1. yttrium indium germanide Y2InGe [P21/m]: DFT-r2SCAN R(450 nm) 45 %, R(550 nm) 42 %, R(633 nm) 40 %, R(650 nm) 41 %
2. cesium sodium tin antimonide Cs2NaSnSb2 [Ibam]: r2SCAN+rVV10 R(450 nm) 35 %, R(550 nm) 32 %, R(633 nm) 28 %, R(650 nm) 29 %
3. Zr-Pd-Zn compound Zr2PdZn [P4/mmm]: DFT-r2SCAN R(450 nm) 46 %, R(550 nm) 57 %, R(633 nm) 61 %, R(650 nm) 61 %
4. TaRhAuZn [P4mm]: DFT-r2SCAN R(450 nm) 48 %, R(550 nm) 57 %, R(633 nm) 61 %, R(650 nm) 62 %
5. Mg4ZnGa2 [R-3m]: DFT-r2SCAN R(450 nm) 73 %, R(550 nm) 77 %, R(633 nm) 75 %, R(650 nm) 74 %
6. Zr-Pd-Ga compound ZrPdGa5 [P4/mmm]: DFT-r2SCAN R(450 nm) 57 %, R(550 nm) 58 %, R(633 nm) 60 %, R(650 nm) 60 %
7. Ti-Nb-Ru compound Ti2Nb5Ru [Pbam]: DFT-r2SCAN R(450 nm) 56 %, R(550 nm) 60 %, R(633 nm) 60 %, R(650 nm) 61 %
8. Hf-Rh-Pd-Ga compound HfRhPdGa [I-4m2]: DFT-r2SCAN R(450 nm) 51 %, R(550 nm) 54 %, R(633 nm) 50 %, R(650 nm) 50 %
9. Sc3S4 [C2/m]: DFT-r2SCAN R(450 nm) 25 %, R(550 nm) 16 %, R(633 nm) 11 %, R(650 nm) 11 %
10. Sc-Zr-Ru-Rh compound ScZrRuRh [F-43m]: DFT-r2SCAN R(450 nm) 40 %, R(550 nm) 46 %, R(633 nm) 49 %, R(650 nm) 50 %
11. Hf-Rh-Cu compound Hf3Rh2Cu [P4/mmm]: DFT-r2SCAN R(450 nm) 32 %, R(550 nm) 50 %, R(633 nm) 59 %, R(650 nm) 61 %
12. Ti-Rh-Ga compound TiRh5Ga4 [P4/mmm]: DFT-r2SCAN R(450 nm) 47 %, R(550 nm) 50 %, R(633 nm) 48 %, R(650 nm) 48 %
13. Y-Cu-Ag compound Y2CuAg [Fm-3m]: DFT-r2SCAN R(450 nm) 33 %, R(550 nm) 38 %, R(633 nm) 49 %, R(650 nm) 53 %
14. strontium zinc silicide Sr4Zn3Si [Pmm2]: DFT-r2SCAN R(450 nm) 43 %, R(550 nm) 45 %, R(633 nm) 52 %, R(650 nm) 53 %
15. nickel copper antimonide Ni5Cu2Sb [I4/mmm]: DFT-r2SCAN R(450 nm) 53 %, R(550 nm) 61 %, R(633 nm) 65 %, R(650 nm) 66 %
16. yttrium tin arsenide Y2SnAs [Cmcm]: r2SCAN+rVV10 R(450 nm) 41 %, R(550 nm) 40 %, R(633 nm) 37 %, R(650 nm) 37 %
17. ScPt2Zn3 [P6/mmm]: DFT-r2SCAN R(450 nm) 45 %, R(550 nm) 41 %, R(633 nm) 59 %, R(650 nm) 61 %
18. Ta6Nb2Au [C2/m]: DFT-r2SCAN R(450 nm) 53 %, R(550 nm) 62 %, R(633 nm) 66 %, R(650 nm) 67 %
19. CaYbAsCl [R3m]: r2SCAN+rVV10 R(450 nm) 24 %, R(550 nm) 23 %, R(633 nm) 20 %, R(650 nm) 19 %
20. rhodium hafnium telluride RhHfTe4 [P2/m]: r2SCAN+rVV10 R(450 nm) 43 %, R(550 nm) 42 %, R(633 nm) 44 %, R(650 nm) 43 %
21. barium copper osmium oxide Ba2CuOsO6 [I4/mmm]: r2SCAN+U R(450 nm) 28 %, R(550 nm) 23 %, R(633 nm) 21 %, R(650 nm) 21 %
22. Tb2Ni3B6 [Cmmm]: DFT-r2SCAN R(450 nm) 47 %, R(550 nm) 50 %, R(633 nm) 58 %, R(650 nm) 59 %
23. lanthanum tin telluride La2SnTe [R-3m]: r2SCAN+rVV10 R(450 nm) 36 %, R(550 nm) 37 %, R(633 nm) 37 %, R(650 nm) 37 %
24. Ti10Sb6P [P-31m]: DFT-r2SCAN R(450 nm) 40 %, R(550 nm) 46 %, R(633 nm) 49 %, R(650 nm) 50 %